Computed values

Formula, Space group, Functional, Remark, Result
ordered Hf0.5Zr0.5S1.5Te0.5, P3m1, rVV10, -, softest optical mode frequency at q = 0 (negative if unstable) 25.20 cm-1
MoSeTe, R3m, r2SCAN+rVV10, -, ΔEf -0.50 eV atom⁻¹
HfZrGe2O8, I-4m2, GGA-PBEsol, -, volume 11.7 A^3/atom
AuIn5, P4/mmm, HSE, without LO-TO splitting, highest phonon wavenumber at q = 0 (without LO–TO splitting) 105 cm-1